Calculated properties

Formula; Space group; System; Theory; Remark; Result
α-aluminum oxide; R3̄c; Cl–Si complex (Cl_O–Si_Al), charge +1, spin 1/2, about C1 symmetry, nucleus: O with 3 Al at 1.80 to 1.94 Å, 2.42 Å from the atom with the most spin; r2SCAN on HSE06 geometries; "this charge is never the stable one; in a test radical the isotropic part was over 25% off the all-electron value"; "isotropic ¹⁷O hyperfine constant A_iso -76.5 MHz; axial component of the ¹⁷O hyperfine tensor, (A∥ − A_iso)/2 -11.0 MHz"
rutile (titanium dioxide); -; Mn-for-Ti substitution (Mn_Ti), charge +1, spin 2, about C1 symmetry, nucleus: O with 1 Mn at 1.86 Å and 2 Ti at 1.95 to 1.96 Å, 1.86 Å from the atom with the most spin; PBEsol on HSE06 geometries; a lower, rearranged state exists; "isotropic ¹⁷O hyperfine constant A_iso 1.73 MHz; axial component of the ¹⁷O hyperfine tensor, (A∥ − A_iso)/2 1.45 MHz; ¹⁷O CQ -3.22 MHz; site spin magnetisation (Voronoi-cell integration) 0.039 electrons"
monoclinic hafnia; -; Al–Li complex (Al_Hf–Liᵢ), charge +1, spin 1/2, about C1 symmetry, nucleus: O with 1 Al at 1.90 Å, 1 Li at 1.92 Å, 1 O at 2.17 Å and 2 Hf at 2.20 to 2.74 Å, with the most spin; PBEsol on HSE06 geometries; -; "isotropic ¹⁷O hyperfine constant A_iso -37.2 MHz; axial component of the ¹⁷O hyperfine tensor, (A∥ − A_iso)/2 -70.7 MHz; ¹⁷O CQ -7.17 MHz; site spin magnetisation (Voronoi-cell integration) 0.459 electrons"
HZO; Pc; La–Sc complex (La_Hf–Sc_Hf), polar orthorhombic phase, Hf and Zr in alternate (001) planes, charge -1, spin 1/2, about C1 symmetry, nucleus: O with 1 O at 2.08 Å, 1 Zr at 2.09 Å, 1 Sc at 2.10 Å and 1 La at 2.31 Å, with the most spin; DD-PBE0 on HSE06 geometries; this charge is never the stable one; "isotropic ¹⁷O hyperfine constant A_iso -59.8 MHz; axial component of the ¹⁷O hyperfine tensor, (A∥ − A_iso)/2 -85.0 MHz; ¹⁷O CQ -8.90 MHz; site spin magnetisation (Voronoi-cell integration) 0.522 electrons"
monoclinic ZrO2; P21/c; vanadium (V, which isn't a vacancy) on Zr's site, charge -1, spin 1, about C1 symmetry, nucleus: O with 1 V at 2.02 Å and 2 Zr at 2.03 to 2.13 Å, 2.02 Å from the atom with the most spin; DD-PBE0 on HSE06 geometries; -; "isotropic ¹⁷O hyperfine constant A_iso 1.06 MHz; axial component of the ¹⁷O hyperfine tensor, (A∥ − A_iso)/2 -1.16 MHz; ¹⁷O CQ -1.27 MHz; site spin magnetisation (Voronoi-cell integration) 0.013 electrons"
zircon-type hafnium silicate; -; Mn-for-Hf substitution (Mn_Hf), charge +2, spin 5/2, about Cs symmetry, nucleus: O with 1 Si at 1.63 Å and 2 Hf at 2.14 to 2.24 Å, 5.12 Å from the atom with the most spin, mean of 2 alike; DD-PBE0 on HSE06 geometries; -; "isotropic ¹⁷O hyperfine constant A_iso -2.02 MHz; axial component of the ¹⁷O hyperfine tensor, (A∥ − A_iso)/2 -1.82 MHz; ¹⁷O CQ -2.50 MHz; site spin magnetisation (Voronoi-cell integration) 0.048 electrons"
hexagonal germania; -; vacancy–H complex (V_Ge–Hᵢ), charge 0, spin 1/2, about C1 symmetry, nucleus: O with 1 Ge at 1.78 Å, with the most spin; DD-PBE0 on HSE06 geometries; -; "isotropic ¹⁷O hyperfine constant A_iso -45.0 MHz; axial component of the ¹⁷O hyperfine tensor, (A∥ − A_iso)/2 -139 MHz; ¹⁷O CQ -15.0 MHz; site spin magnetisation (Voronoi-cell integration) 0.970 electrons"
beta-gallium(III) oxide; C2/m; Ca–N complex (Ca_Ga–N_O), charge +3, spin 1/2, on the O site with 3 Ga at a mean 1.91 Å and the Ga site with 6 O at a mean 2.00 Å, about C1 symmetry, nucleus: O with 1 N at 1.33 Å and 1 Ga at 2.02 Å, 1.33 Å from the atom with the most spin; PBEsol on HSE06 geometries; -; "isotropic ¹⁷O hyperfine constant A_iso -8.09 MHz; axial component of the ¹⁷O hyperfine tensor, (A∥ − A_iso)/2 -28.9 MHz; ¹⁷O CQ -10.5 MHz; site spin magnetisation (Voronoi-cell integration) 0.166 electrons"
α-quartz SiO2; P3221; C on Si's site next to Zr on Si's site, charge +1, spin 1/2, about C1 symmetry, nucleus: O with 1 C at 1.30 Å and 1 Si at 1.69 Å, 2.74 Å from the atom with the most spin; PBEsol on HSE06 geometries; -; "isotropic ¹⁷O hyperfine constant A_iso -9.10 MHz; axial component of the ¹⁷O hyperfine tensor, (A∥ − A_iso)/2 -2.85 MHz; ¹⁷O CQ -8.33 MHz; site spin magnetisation (Voronoi-cell integration) 0.017 electrons"
cubic yttria; -; Si–H complex (Si_Y–Hᵢ), charge +1, spin 1/2, on the Y site with 6 O at a mean 2.28 Å, about C1 symmetry, nucleus: O with 3 Y at 2.20 Å, 2.9 Å from the atom with the most spin; DD-PBE0 on HSE06 geometries; this charge is never the stable one; "isotropic ¹⁷O hyperfine constant A_iso -20.1 MHz; axial component of the ¹⁷O hyperfine tensor, (A∥ − A_iso)/2 -4.79 MHz; ¹⁷O CQ 0.64 MHz; site spin magnetisation (Voronoi-cell integration) 0.034 electrons"
tetragonal zirconium silicate; I4₁/amd; La-for-Zr substitution (La_Zr), charge +1, spin 1, about C1 symmetry, nucleus: O with 1 Si at 1.65 Å and 1 Zr at 2.11 Å, with the most spin; DD-PBE0 on HSE06 geometries; the defect's images may have set the spin's place; "isotropic ¹⁷O hyperfine constant A_iso -29.0 MHz; axial component of the ¹⁷O hyperfine tensor, (A∥ − A_iso)/2 -45.5 MHz; ¹⁷O CQ -9.27 MHz; site spin magnetisation (Voronoi-cell integration) 0.558 electrons"
MgO; Fm-3m; Os on Mg's site, charge +1, spin 1/2, about D4h symmetry, nucleus: O with 6 Mg at 2.07 to 2.11 Å, 4.69 Å from the atom with the most spin, mean of 8 alike; PBEsol on HSE06 geometries; -; "isotropic ¹⁷O hyperfine constant A_iso -0.69 MHz; axial component of the ¹⁷O hyperfine tensor, (A∥ − A_iso)/2 -0.35 MHz; ¹⁷O CQ -0.14 MHz; site spin magnetisation (Voronoi-cell integration) 0.002 electrons"